DFT results

r2SCAN meta-GGA run on InP (F-43m), interstitial Be at the In core of the 30° Shockley partial, Burgers vector 1/6⟨112⟩, line along ⟨110⟩, glide plane (111), core structure: glide set, with its core atoms paired along the line, one defect per 16.7 Å of line (remark: this method missed its lab check in Si; the core shifts or is rebuilt, so it depends on the defects' spacing; includes the potential of a charged line, which depends on the cell) finished: defect–dislocation interaction energy, attraction counted as positive, Fermi energy 0.56 eV above the valence band edge = 1.11 eV, defect–dislocation interaction energy, attraction counted as positive, Fermi energy 1.01 eV above the valence band edge = 1.49 eV
r2SCAN meta-GGA run on aluminum nitride (P63mc), oxygen on the nitrogen sublattice at a threading edge dislocation with b = 1/3⟨11-20⟩, Burgers vector 1/3⟨11-20⟩, line along [0001], glide plane (1-100), core structure: 4 ring, one defect per 10.0 Å of line (remark: this method missed its lab check in Si; the clean core has a lower form, which was corrected for) finished: defect–dislocation interaction energy, attraction counted as positive, Fermi energy 0.56 eV above the valence band edge = 1.35 eV, defect–dislocation interaction energy, attraction counted as positive, Fermi energy 3.09 eV above the valence band edge = 1.89 eV